Simulation summary

Task: estimate the TASK result for cubic perovskite BaNbO3.
Answer: calculated band gap E_g 0.00 eV

Task: estimate the r2SCAN+D3(BJ) result for K2InH5 [#123].
Answer: directionally averaged hole effective mass (harmonic mean) 0.729 m₀

Task: estimate the r2SCAN result for Rb2CaCl2I2 [#139].
Answer: static ε_r 7.0

Q: What does MACE-MPA-0 (machine-learned potential) give for Hf2InN [#166]?
A: The K_0 is 139 GPa.

Q: What does r2SCAN give for Ba2ZrPtO6 [#225] (remark: doubtful)?
A: The effective mass of electrons is 0.42 m₀.

Task: estimate the HSE06 result for CaCo2As2 [#164].
Answer: calculated band gap E_g 0.00 eV

Q: What does HSEsol give for ordered Hf0.25Zr0.75C [#139]?
A: The calculated band gap E_g is 0.00 eV.

Q: What does LDA give for CuHg2GaTe4 [I-42m]?
A: The ΔH_f is -0.19 eV atom⁻¹.